Computed values

- magnesium zirconium titanium oxide Mg₄ZrTiO₈ (C2/m), under uniaxial strain of +4.5% in the [001] direction: rigid-ion Morse (force field) E_strain 16.01 meV atom⁻¹, uniaxial stress (+ tensile, − compressive) 9.622 GPa
- NaY2CuS4 (Cmcm), -0.75% uniaxial strain along [001]: PBEsol unit-cell parameter a 3.857 angstrom, unit-cell edge length b 12.93 angstrom, cell parameter along the c axis 13.37 angstrom, density ρ 3.912 g cm⁻³, mean distance to the closest neighbouring atom 2.528 angstrom, minimum distance from Y to its nearest neighbors 2.681 angstrom
- Pb4Sn3Se7 (R-3m), +2% biaxial strain in the (0001) plane: r2SCAN E_strain 5.185 meV atom⁻¹, average in-plane stress (σxx + σyy)/2 (tensile > 0) 1.458 GPa
- MgZnO2 (Pmn21): PBEsol lowest zone-centre optic mode frequency (negative when imaginary) 109.0 cm⁻¹
- Ni3PtSeTe3 (P3m1): PBEsol density ρ 9.660 g cm⁻³, mean distance to the closest neighbouring atom 2.592 angstrom, unit-cell parameter a 3.978 angstrom, cell parameter along the c axis 10.45 angstrom, mean bond length between the Ni site and its 8 nearest neighbours 2.618 angstrom
- magnesium cobalt oxide MgCo₃O₄ (Amm2): MACE-MPA-0 (machine-learned potential) (remark: not the ground state) compression modulus 117 GPa
- ruthenium oxide RuO₂ (I4₁/amd): HSEsol calculated band gap Eg 0.00 eV [measured: RuO2 (phase not stated): band gap = 0 eV (metallic, no gap)]
- aluminum zirconium oxide Al₂Zr₂O₇ (C2/m), 4 GPa: PBEsol reciprocal of the direction-averaged inverse hole effective mass 1.591 m_0
- silver copper germanide AgCu₂Ge (Pm): r2SCAN electronic density of states near the Fermi level (within about 0.2 eV) 0.255 states/eV per atom
- hafnium niobium titanium carbide HfNb₂TiC₄ (C2/m), +2.4% biaxial strain parallel to (001): PBEsol unit-cell parameter a 10.70 angstrom, unit-cell edge length b 3.223 angstrom, cell parameter along the c axis 5.387 angstrom, density ρ 8.351 g cm⁻³, mean distance to the closest neighbouring atom 2.198 angstrom, minimum distance from Hf to its nearest neighbors 2.250 angstrom
- barium titanium lead oxide Ba₂TiPbO₆ (Fm-3m), -3.6% biaxial strain parallel to (001): optB88-vdW E_strain 36.44 meV atom⁻¹, average in-plane stress (σxx + σyy)/2 (tensile > 0) -11.86 GPa
- SnSiGe2 (P63mc), -1.6% biaxial strain in the (0001) plane: PBEsol unit-cell parameter a 4.057 angstrom, cell parameter along the c axis 13.65 angstrom, density ρ 4.986 g cm⁻³, mean distance to the closest neighbouring atom 2.463 angstrom, minimum distance from Ge to its nearest neighbors 2.420 angstrom, longest Ge bond length in the first coordination shell 2.630 angstrom
- scandium indium nitride ScInN₂ (P3m1), +2.4% biaxial strain parallel to (0001): PBE (remark: without LO-TO splitting) ω_max(Γ) 528 cm⁻¹
- CrOBr, sheet, on the lattice of CrOCl: r2SCAN conduction-band effective mass 1.16 m_0
- Mg2SnGeN4 (Pc), +1.5% biaxial strain in the (100) plane: PBE longest Sn bond length in the first coordination shell 2.104 angstrom, relative change in the (100) interplanar spacing -0.993 %
- zirconium titanium molybdenum silicide ZrTiMo₂Si₄ (Pmm2): PBEsol calculated band gap Eg 0.00 eV
- Pt-Fe-Ni compound PtFeNi₂ (Pmmm): MACE-MPA-0 (machine-learned potential) (remark: not the ground state) formation energy -0.10 eV atom⁻¹
- Mo1 Nb1 Se3 Te1 (P3m1), +1.6% biaxial strain parallel to (0001): PBE+D3(BJ) electronic density of states near the Fermi level (within about 0.2 eV) 0.598 states/eV per atom, E_strain 5.301 meV atom⁻¹, average in-plane stress (σxx + σyy)/2 (tensile > 0) 2.719 GPa
- tungsten nickel silicide W₆Ni₁₆Si₇ (Fm-3m): PBE formation energy -0.38 eV atom⁻¹
- magnesium zinc selenide MgZnSe₂ (Cmmm): PBE conduction-band effective mass 0.16 m_0
- cubic Si₃N₄: HSE06@PBE calculated band gap Eg 4.75 eV [measured: band gap = 5.05 eV (γ, spinel)]
- indium gallium aluminum arsenide In₃Ga₂Al₂As₇ (R3m), biaxially strained by +1% in the (0001) plane, cell otherwise fixed: PET-OMat-S (machine-learned potential) E_strain 2.092 meV atom⁻¹, average in-plane stress (σxx + σyy)/2 (tensile > 0) 1.269 GPa
- Ag-In-Sn compound AgIn₂Sn₂ (I4mm), -2.25% biaxial strain parallel to (001): PBEsol electronic density of states near the Fermi level (within about 0.2 eV) 0.454 states/eV per atom
- tin germanide SnGe (P3m1): LDA volume 28.2 Å³/atom